Computed values

## ordered Hf₀.₅Zr₀.₅SeTe (P3̄m1, trigonal), -1% biaxial strain in the (0001) plane
SCAN results
DOS within ~0.4 eV of E_F: 0.203 states/eV per atom

## YPt₂Sn (P6₃/mmc, hexagonal)
PET-OMAD-S (machine-learned potential) results
average volume per atom: 19.7 Å³/atom

## CdSc₂SnO₆ (R3, rhombohedral), +1% uniaxial strain along [0001], other dimensions held
r2SCANh results
optical absorption threshold at 10 per micron: 5.101 eV
spectral reflectance at 589 nm: 11.47 %
refractive index at a wavelength of 589 nm: 2.025
Im(ñ) at 589 nm: 0.000
refractive index at a wavelength of 193 nm: 2.649
Im(ñ) at 193 nm: 0.646

## TiSn₃S₈ (R3̄m, rhombohedral), +2% biaxial strain in the (11-20) plane, other dimensions held
DFT (PBEsol) results
strain energy per atom: 4.779 meV per atom
mean in-plane stress σ_∥ (positive = tensile): 1.938 GPa

## Rh₂Ni₄In₇Sn (Pm, monoclinic)
DFT (PBEsol) results
DOS within ~0.4 eV of E_F: 0.656 states/eV per atom

## GaMnIr₂ (P4/mmm, tetragonal), spins parallel
DFT (LDA) results
DOS within ~0.4 eV of E_F: 0.460 states/eV per atom
highest spin magnetic moment among all atomic sites: 3.283 μ_B

## CuInO2 (C2)
WC results
calculated band-gap energy: 0.00 eV

## LaNiAs₂ (P4/nmm, tetragonal), +1% biaxial strain in the (001) plane
DFT (r2SCAN) results
DOS within ~0.2 eV of E_F: 0.714 states/eV per atom
strain energy per atom: 0.695 meV per atom
mean in-plane stress σ_∥ (positive = tensile): 0.423 GPa

## MoCo₃B₂ (P6/mmm, hexagonal)
DFT (PBEsol) results
lowest zone-centre optic mode frequency (negative when imaginary): 80.25 cm⁻¹

## Sr2TiIrO6 (C2/m), on the lattice of Sr2HfIrO6
BEEF-vdW results
DOS within ~0.2 eV of E_F: 0.487 states/eV per atom

## Li4SrCS (P-6m2)
DFT (r2SCAN) results
directionally averaged hole effective mass (harmonic mean): 0.733 m_0

## SrNiCuSi (R3m, rhombohedral)
SevenNet-l3i5 (machine-learned potential) results
ΔH_f: -0.41 eV per atom